With HSE06 on r2SCAN geometries, we obtain for an In atom (bonded to 5 O at 2.06 to 2.37 Å) in amorphous 1:2:1 indium-gallium-zinc oxide (melt-quench model no. 2, without defects) (remark: such values missed their lab check, which had only other elements; a learned potential made the glass) a ¹¹⁵In NQCC (C_Q) of -261 MHz.

With HSE06 on r2SCAN geometries, we obtain for an In atom (bonded to 6 O; 2.72 Å from the defect) at an O vacancy holding two H (charge +2; as one H on metal and a hydroxyl; the missing O was bonded to 2 In, 1 Ga and 1 Zn; nearest metals Ga at 1.8 Å, In at 2.2 Å, Zn at 2.5 Å, In at 2.5 Å and In at 3.6 Å) in amorphous 2:3:1 indium-gallium-zinc oxide (remark: such values missed their lab check, which had only other elements; a learned potential made the glass; the sign means little, as η is near 1) a ¹¹⁵In NQCC (C_Q) of 296 MHz.

With r²SCAN, we obtain for an In atom (bonded to 6 O; 3.78 Å from the defect) at interstitial H (charge -1; as H on metal; nearest metals In at 2.0 Å, In at 2.0 Å, In at 2.8 Å, In at 2.9 Å and In at 3.0 Å) in amorphous In-Ga-Zn oxide (In:Ga:Zn = 3:1:1) (remark: such values missed their lab check, which had only other elements; a learned potential made the glass; usually not the lowest form at this charge; includes a lasting rearrangement of the glass) a ¹¹⁵In NQCC (C_Q) of 197 MHz and a quadrupole asymmetry parameter η of 0.41.

Calculations on an In atom (bonded to 6 O; 3.72 Å from the defect) at an O vacancy (charge +2; the missing O was bonded to 3 In and 1 Zn; nearest metals Zn at 2.1 Å, In at 2.4 Å, In at 2.7 Å, In at 2.8 Å and Ga at 3.2 Å) in amorphous In-Ga-Zn oxide (In:Ga:Zn = 4:1:1) with r²SCAN (remark: such values missed their lab check, which had only other elements; a learned potential made the glass; includes a lasting rearrangement of the glass) yield a ¹¹⁵In NQCC (C_Q) of 192 MHz and a quadrupole asymmetry parameter η of 0.59.